formula	theory	longitudinal sound velocity [km/s]	transverse sound velocity [km/s]	Debye characteristic temperature [K]	measured
spinel HgCr2Se4	vdW-DF-cx	3.92	1.83	216	Debye temperature = 540 K (spinel, high temperature range)